Task: estimate the r²SCAN result for Nb$_{2}$In$_{7}$C (R-3m, No. 166).
Answer: ⟨σ$_{abs}$⟩/V over the 700–1350 nm band for a small sphere in H₂O 2.2 μm² per μm³ and ⟨σ$_{abs}$⟩/V over the 400–700 nm band for a small sphere in H₂O 10.4 μm² per μm³

Q: What does r2SCAN+rVV10 give for KTiIO6 (P312)?
A: The minimum optical vibrational frequency is 97 1/cm, the highest phonon frequency at Γ with the non-analytical term correction is 747 1/cm and the total hyperbolic bandwidth is 320 1/cm.

Q: What does r²SCAN give for SrPtIr$_{2}$O$_{6}$ (Cmmm, No. 65)?
A: The E$_{form}$ is -1.3 eV per atom.

Task: estimate the optB86b-vdW result for K$_{2}$HgI$_{2}$F$_{2}$ (I4/mmm, No. 139).
Answer: V/N 28 Å3/atom

Q: What does r²SCAN give for BeSiS (Pnma, No. 62)?
A: The mass density is 2.32 g/cc, the signed distance to the hull of all other phases (positive above) is 325 meV per atom and the cohesive energy E$_{c}$ is 4.30 eV per atom.

Task: estimate the phonons alone in PBEsol, at 300 K result for KHgBi (F-43m, No. 216).
Answer: 300 K mean free path of conduction electrons 13.9 nm

Task: estimate the optB86b-vdW result for AlOI (aluminum oxide iodide) (Pca2$_{1}$, No. 29).
Answer: E$_{form}$ -2.0 eV per atom

Task: estimate the r²SCAN result for BaSiN$_{2}$ (I-42d, No. 122).
Answer: static relative permittivity 24